Simulation summary

crystal & symmetry & system & theory & remark & result \\
\hline
rhombohedral NdOF & - & (0001) surface plane & r²SCAN+rVV10 & 4f levels left out & semilocal electron affinity 1.59 eV; semilocal ionisation energy 6.49 eV \\
orthorhombic HoRhO₃ & - & (110) surface plane & DFT-r2SCAN & - & surface energy 2.09 J/m2 \\
rhombohedral intermetallic Tb₂Ir₃Ga & R-3m & - & DFT-r2SCAN & - & volume 17.8 Å³/atom \\
tetragonal ordered In₀.₅Al₀.₅Sb & P-4m2 & - & DFT-r2SCAN & - & electronic permittivity by r2SCAN 11.98 \\
tetragonal hafnium zirconium germanide HfZr₂Ge₂ & P4/mbm & - & DFT-r2SCAN & - & shear modulus 89 GPa; Young's modulus 218 GPa \\
2H-WSe₂ & P6₃/mmc & Sn_Se defect & r²SCAN+rVV10, against HSE06's band edges & - & defect's donor level, below the conduction-band bottom 1.40 eV; defect's acceptor level, above the valence-band top 0.63 eV; defect's deepest level, from the nearer band edge 0.63 eV \\
orthorhombic HfGeTe₃ & Pnma & - & DFT-HSE06 & - & calculated band gap 0.59 eV \\
cubic intermetallic GdIn₃ & Pm-3m & - & DFT-r2SCAN & - & formation energy -0.53 eV/atom \\
trigonal SrBiSbO₆ & P312 & - & r²SCAN for the defects, against the other code's G0W0 band edges & - & p-type doping limit above G0W0's valence-band top 2.06 eV; n-type doping limit below G0W0's conduction-band bottom -0.67 eV \\
rhombohedral intermetallic Y₂Ni₁₅Cu₂ & R-3m & (01-15) surface plane & DFT-r2SCAN & - & surface energy 2.20 J/m2 \\
Ni3In & P63/mmc & (0001) surface & DFT-r2SCAN & on (0001), with the saddle 0.73 eV below the gas & barrier to splitting gaseous H2S in r2SCAN 0.00 eV \\
Ca5Si2N6 & C2/c & (11-2) surface & DFT-r2SCAN & - & surface energy 1.12 J/m2 \\
CuIn3Sb2Te2 & P-4m2 & (001) surface & RPBE & relaxed again to a volume 9% larger than its try's & adsorption energy of H by RPBE 1.34 eV \\
trigonal La₂AsI₂ & P-3m1 & - & vdW-DF3-opt2 & - & density 5.64 g/cm³; energy above competing phases -32 meV/atom; states at Fermi level 0.38 per eV per atom \\
monoclinic tin selenide Sn₅Se₇ & P2₁/m & - & DFT-r2SCAN & - & electronic permittivity by r2SCAN 7.82 \\
Hf3BSe3 & P21/m & (001) surface & DFT-r2SCAN & - & work function 4.95 eV \\